Relaxed structures from a DFT study of a free-standing (-111) film of 6 cation layers cut from monoclinic (P21/c) HfO2; bare, doped with 2 N for O and 1 O vacancy per 44 Å² cell

They can include metastable forms, forms that only their symmetry keeps from distorting, and reference structures, such as a clean host or a free molecule. Many lattices were held, and may come from another functional. Learned potentials proposed many of the starting structures, and made any amorphous part.

A film (24 Hf, 2 N and 45 O atoms), relaxed in r2SCAN+rVV10:
71
Lattice="6.6928 0 0 3.2212 6.5086 0 0 0 31.8" pbc="T T F"
O 8.484 4.366 7.008
O 5.523 3.525 7.452
O 0.297 0.194 7.569
Hf 3.542 4.478 7.904
O 3.381 2.377 7.973
O 3.989 0.003 8.139
Hf 5.366 1.586 8.177
Hf 7.128 4.459 8.436
Hf 2.076 0.878 8.464
O 7.317 2.321 8.963
O 5.137 5.406 9.161
O 2.344 4.611 9.497
O 5.127 1.84 10.141
O 2.361 1.14 10.518
O 6.87 4.237 10.742
Hf 7.072 2.07 11.062
O 0.2 0.034 11.239
Hf 5.359 5.603 11.288
Hf 8.814 4.97 11.489
O 4.049 4.063 11.57
Hf 3.851 2.054 11.765
O 7.32 6.385 12.068
O 1.891 2.947 12.272
O 5.768 2.233 12.627
O 5.162 5.953 13.31
O 9.054 5.201 13.684
O 3.624 1.815 13.887
Hf 7.08 6.127 14.195
O 6.898 4.114 14.438
Hf 2.128 3.21 14.479
Hf 5.593 2.54 14.644
O 0.816 1.647 14.671
Hf 3.865 6.138 14.879
O 4.102 3.944 15.241
O 5.359 0.541 15.405
O 5.778 6.368 15.754
O 1.964 3.437 16.495
O 5.831 2.76 16.85
O 3.641 5.879 17.012
Hf 3.862 3.687 17.379
Hf 5.621 0.753 17.613
O 3.703 1.685 17.73
O 7.496 5.696 17.708
Hf 2.378 0.095 17.765
Hf 7.346 3.698 18.062
O 0.894 1.501 18.395
O 5.363 4.604 18.584
O 2.552 4.058 18.936
O 5.506 0.758 19.638
O 2.574 0.206 19.935
O 7.129 3.435 20.161
Hf 0.7 1.153 20.568
O 4.263 3.244 20.695
Hf 5.61 4.766 20.778
Hf 4.095 1.268 21.049
Hf 2.344 4.094 20.983
N 3.856 5.694 21.601
O 7.472 5.659 21.561
N 2.162 2.12 21.727
O 6.037 1.696 21.971
O 5.837 4.232 22.978
O 4.015 1.127 23.146
O 2.105 4.23 23.224
Hf 7.318 5.664 23.59
Hf 3.952 5.268 23.656
Hf 2.366 2.214 23.799
Hf 5.691 2.217 23.842
O 5.892 0.014 24.342
O 5.456 6.481 24.336
O 4.021 3.266 24.556
O 7.367 2.482 24.792
